Simulation summary

When CoPd2 (001) (Immm) (thickness t = 12.1 Å) is calculated with r2SCAN meta-GGA, the mean distance to the nearest neighbour is 2.643 Å, the distance between the film's outermost nuclei is 10.87 Å and the shortest distance between two atoms is 2.632 Å.

When ZnIr2Sn2 (10-10) (P-3m1) (thickness t = 11.3 Å) is calculated with r2SCAN meta-GGA, the mean distance to the nearest neighbour is 2.625 Å, the distance between the film's outermost nuclei is 10.17 Å and the shortest distance between two atoms is 2.512 Å.

We ran DFT (PBEsol) on a (010) surface slab of Ga2PAs (thickness ≈ 14 Å, indexed as {11-20} in the underlying hexagonal cell, Sb substituted for the outermost As) and found that its mean distance to the nearest neighbour is 2.348 Å, its height between the outermost atoms is 12.76 Å and its distance from a replaced site to the nearest atom of the rest of the film is 2.543 Å.

We ran HSE06 hybrid DFT on Sn2Ge3Se2Te3 (11-20) (R3m) (thickness t = 8.3 Å) and found that its mean distance to the nearest neighbour is 2.719 Å, its distance between the film's outermost nuclei is 6.639 Å and its shortest distance between two atoms is 2.517 Å.